DFT results

Q: What does optB88-vdW//rev-vdW-DF2 give for atomic I adsorbate on the Ni₂Al₃(101̄1) surface with Al termination (remark: the same calculation in rev-vdW-DF2 missed its lab check on binding energies)?
A: The ΔG of adsorption at 200 °C and a pressure of 10 Pa, harmonic adsorbate model is -2.39 eV, the ΔG of adsorption at 300 °C and a pressure of 10 Pa, harmonic adsorbate model is -2.18 eV and the ΔG of adsorption at 400 °C and a pressure of 10 Pa, harmonic adsorbate model is -1.98 eV.

Q: What does rev-vdW-DF2 give for Ti(CH3)2Cp2 adsorbed on N/Ti-terminated TiN(100) (remark: this method missed its lab check on binding energies)?
A: The ΔG of adsorption at 200 °C and a pressure of 10 Pa, harmonic adsorbate model is 0.45 eV, the ΔG of adsorption at 300 °C and a pressure of 10 Pa, harmonic adsorbate model is 0.72 eV and the ΔG of adsorption at 400 °C and a pressure of 10 Pa, harmonic adsorbate model is 0.98 eV.

Q: What does r2SCAN+rVV10//rev-vdW-DF2 give for CH₃NHCH₂CH₂N(CH₃)CH₃ adsorbed on the Al-terminated NiAl(100) surface (remark: the same calculation in rev-vdW-DF2 missed its lab check on binding energies)?
A: The ΔG of adsorption at 200 °C and a pressure of 10 Pa, harmonic adsorbate model is -0.62 eV, the ΔG of adsorption at 300 °C and a pressure of 10 Pa, harmonic adsorbate model is -0.30 eV and the ΔG of adsorption at 400 °C and a pressure of 10 Pa, harmonic adsorbate model is 0.01 eV.

Task: estimate the rev-vdW-DF2 result for Hhfac adsorbed on Ir(100) (Hhfac: hexafluoroacetylacetone (enol)) (remark: this method missed its lab check on binding energies).
Answer: ΔG of adsorption at 200 °C and a pressure of 10 Pa, harmonic adsorbate model -0.91 eV, ΔG of adsorption at 300 °C and a pressure of 10 Pa, harmonic adsorbate model -0.59 eV and ΔG of adsorption at 400 °C and a pressure of 10 Pa, harmonic adsorbate model -0.28 eV

Q: What does RPBE//rev-vdW-DF2 give for [CH3][N]1[SiH]2[N]([CH3])[C]12[CH3] adsorbed on Ni(111) (remark: the same calculation in rev-vdW-DF2 missed its lab check on binding energies; some starts fell apart, so it may be short-lived)?
A: The ΔG of adsorption at 200 °C and a pressure of 10 Pa, harmonic adsorbate model is -1.06 eV, the ΔG of adsorption at 300 °C and a pressure of 10 Pa, harmonic adsorbate model is -0.79 eV and the ΔG of adsorption at 400 °C and a pressure of 10 Pa, harmonic adsorbate model is -0.51 eV.

Q: What does r2SCAN+rVV10//rev-vdW-DF2 give for the cyclic adsorbate cyclo[CH(CH₂CH₃)CH₂CH₂CH₂CH₂] on a Rh(100) slab (remark: the same calculation in rev-vdW-DF2 missed its lab check on binding energies)?
A: The ΔG of adsorption at 200 °C and a pressure of 10 Pa, harmonic adsorbate model is 0.07 eV, the ΔG of adsorption at 300 °C and a pressure of 10 Pa, harmonic adsorbate model is 0.33 eV and the ΔG of adsorption at 400 °C and a pressure of 10 Pa, harmonic adsorbate model is 0.59 eV.

Q: What does rev-vdW-DF2 give for N₂* on Al/Cu-terminated θ-CuAl₂(101) (remark: this method missed its lab check on binding energies)?
A: The ΔG of adsorption at 200 °C and a pressure of 10 Pa, harmonic adsorbate model is 0.77 eV, the ΔG of adsorption at 300 °C and a pressure of 10 Pa, harmonic adsorbate model is 0.94 eV and the ΔG of adsorption at 400 °C and a pressure of 10 Pa, harmonic adsorbate model is 1.10 eV.

Q: What does rev-vdW-DF2 give for atomic F adsorbed on Al-terminated D023-ZrAl3(110) (remark: this method missed its lab check on binding energies)?
A: The ΔG of adsorption at 200 °C and a pressure of 10 Pa, harmonic adsorbate model is -4.76 eV, the ΔG of adsorption at 300 °C and a pressure of 10 Pa, harmonic adsorbate model is -4.55 eV and the ΔG of adsorption at 400 °C and a pressure of 10 Pa, harmonic adsorbate model is -4.34 eV.

Task: estimate the optB88-vdW//rev-vdW-DF2 result for Si-terminated hexagonal MoSi₂(101̄1) with adsorbed MoBr₃ (remark: the same calculation in rev-vdW-DF2 missed its lab check on binding energies; the surface itself rearranges; some starts fell apart, so it may be short-lived).
Answer: ΔG of adsorption at 200 °C and a pressure of 10 Pa, harmonic adsorbate model -2.48 eV, ΔG of adsorption at 300 °C and a pressure of 10 Pa, harmonic adsorbate model -2.18 eV and ΔG of adsorption at 400 °C and a pressure of 10 Pa, harmonic adsorbate model -1.88 eV

Task: estimate the rev-vdW-DF2 result for Al(C2H5)2(EtCp) adsorbed on Al/Ru-terminated RuAl(110) (remark: this method missed its lab check on binding energies; an adsorbate's ring lies on the surface, and has nearly left its metal).
Answer: ΔG of adsorption at 200 °C and a pressure of 10 Pa, harmonic adsorbate model -1.69 eV, ΔG of adsorption at 300 °C and a pressure of 10 Pa, harmonic adsorbate model -1.33 eV and ΔG of adsorption at 400 °C and a pressure of 10 Pa, harmonic adsorbate model -0.97 eV

Task: estimate the r2SCAN+rVV10//rev-vdW-DF2 result for POF₃ on Pt(111) (remark: the same calculation in rev-vdW-DF2 missed its lab check on binding energies).
Answer: ΔG of adsorption at 200 °C and a pressure of 10 Pa, harmonic adsorbate model 0.67 eV, ΔG of adsorption at 300 °C and a pressure of 10 Pa, harmonic adsorbate model 0.89 eV and ΔG of adsorption at 400 °C and a pressure of 10 Pa, harmonic adsorbate model 1.10 eV

Q: What does r2SCAN+rVV10//rev-vdW-DF2 give for RuH₂(PF₃)₄ on Ru/Si-terminated RuSi(110) (CsCl prototype) (remark: the same calculation in rev-vdW-DF2 missed its lab check on binding energies)?
A: The ΔG of adsorption at 200 °C and a pressure of 10 Pa, harmonic adsorbate model is 0.29 eV.